Simulation summary

Task: estimate the MACE-MPA-0 (machine-learned potential) result for the neutral Vac_As defect (site 2 of 7) in In2Ga5As7 (space group P1) (28-atom cell, from the pure elements).
Answer: defect formation enthalpy ΔHf 2.35 eV

Q: What does DFT (r2SCAN) give for the Se_P defect in B2PN (space group P-4m2) (1 in 8) (remark: doubtful)?
A: The net magnetic moment of the simulation cell (spin only) is 0.182 μ_B and the largest on-site spin moment is 0.004 μ_B.

Task: estimate the MS2 result for the Ga3P2As(11-20) surface (space group P3m1) (3.9 Å film).
Answer: ionisation energy 5.65 eV

Task: estimate the PBE0@PBE result for zircon-type ZrSiO4.
Answer: calculated band gap 7.64 eV
Measurements on it find a band gap of 6.5 eV (body-centred tetragonal, approximate).